First-principles data

## Ag₇Rh (Fm3̄m, #225)
r²SCAN results
ΔHf: 0.08 eV/atom

## CuHfPtRu (Pmmm, #47)
r²SCAN results
ΔHf: -0.60 eV/atom

## Br₃HoSm (C2/m, #12)
r²SCAN+rVV10 results
ΔHf: -1.77 eV/atom

## Ba₄Br₃Pb (I4/mmm, #139)
r²SCAN+rVV10 results
ΔHf: -1.70 eV/atom

## mullite-type Al₂Bi₂Fe₂O₉
r²SCAN+U results
ΔHf: -2.15 eV/atom

## ZrRh2Zn (P4/mmm)
r²SCAN results
ΔHf: -0.83 eV/atom

## ordered Cs₀.₅Rb₀.₅PbBi (Imm2, #44)
r²SCAN+rVV10 results
ΔHf: -0.39 eV/atom

## Ge₂PtSrZn (I4̄m2, #119)
r²SCAN results
ΔHf: -0.63 eV/atom

## Sr2Y2Bi2P (I4/mmm)
r²SCAN+rVV10 results
ΔHf: -1.20 eV/atom

## I₆MnRbTl₂ (P1, #1)
r²SCAN+U+rVV10 results
ΔHf: -0.80 eV/atom

## Cl₆DyIn₂Tl (R3, #146)
r²SCAN+rVV10 results
ΔHf: -1.70 eV/atom

## RbK3(NO3)4 (R32)
r²SCAN results
ΔHf: -1.03 eV/atom